Simulation summary

Formula; Space group; Functional; Remark; Result; experimental value
Sr2SeS; P4/mmm; DFT-PBE; -; "relative permittivity ε_r (electronic contribution, averaged over directions) 4.917; mean long-wavelength refractive index 2.217; optical birefringence (extraordinary minus ordinary) -0.003"; -
Zr3HfO8; P-4m2; r2SCAN+D3(BJ)-ATM; -; relative permittivity ε_r (electronic contribution, averaged over directions) 4.981; -
Al5GaAs6; Pmm2; DFT-PBE; -; "relative permittivity ε_r (electronic contribution, averaged over directions) 10.26; mean long-wavelength refractive index 3.203"; -
InAlO3; R3c; DFT-PBE; -; "relative permittivity ε_r (electronic contribution, averaged over directions) 4.227; mean long-wavelength refractive index 2.056; optical birefringence (extraordinary minus ordinary) -0.066"; -
NbTaP2O10; P4mm; DFT-PBEsol; -; "relative permittivity ε_r (electronic contribution, averaged over directions) 4.155; mean long-wavelength refractive index 2.038; optical birefringence (extraordinary minus ordinary) 0.026"; -
In3AlGa2N6; C2/m; DFT-PBE; doubtful; relative permittivity ε_r (electronic contribution, averaged over directions) 9.268; -
Al4As3P; P-43m; DFT-PBE; -; "relative permittivity ε_r (electronic contribution, averaged over directions) 9.150; mean long-wavelength refractive index 3.025; optical birefringence (extraordinary minus ordinary) 0.000"; -
BST 50/50 (BaSrTi2O6); Pmm2; DFT-PBEsol; -; "relative permittivity ε_r (electronic contribution, averaged over directions) 6.214; mean long-wavelength refractive index 2.493"; Ba0.5Sr0.5TiO3 (alloy, Pm-3m): electronic permittivity 5.72 (298 K, square of refractive index, film deposited at 40% OMR, refractive index squared), refractive index 1.97 (film, at 800 nm)
NaK3Te2O8; P-3m1; DFT-PBEsol; -; "relative permittivity ε_r (electronic contribution, averaged over directions) 2.791; mean long-wavelength refractive index 1.671; optical birefringence (extraordinary minus ordinary) 0.022"; -
Al2PAs; R3m; AM05; -; "relative permittivity ε_r (electronic contribution, averaged over directions) 8.786; mean long-wavelength refractive index 2.964; optical birefringence (extraordinary minus ordinary) -0.002"; -
InAl4Sb5; R3m; DFT-PBE; doubtful; "relative permittivity ε_r (electronic contribution, averaged over directions) 14.52; mean long-wavelength refractive index 3.811"; -
Al2GaB5N8; Pm; DFT-r2SCAN; -; "relative permittivity ε_r (electronic contribution, averaged over directions) 4.697; mean long-wavelength refractive index 2.167"; -